First-principles data

Q: What does DFT-HSE06 give for a rhodium dopant on a silicon site (Rh_{Si}) in 4H-silicon carbide (4H polytype, charge -1, spin 1, on the hexagonal site of Si, about Cs symmetry, nucleus: C with 3 Si at 1.83 Å and 1 Rh at 2.08 Å, 2.08 Å from the atom with the most spin) (remark: the ground state is unsure)?
A: The isotropic ¹³C hyperfine coupling constant is 18.8 MHz, the anisotropic ¹³C HFC A_aniso (A∥ = A_iso + 2A_aniso) is 6.67 MHz, the net spin within the atom's Voronoi cell is 0.173 electrons, the s-orbital spin population in the atom's PAW sphere is 0.007 electrons and the p-projected spin magnetization within the atom's PAW sphere is 0.074 electrons.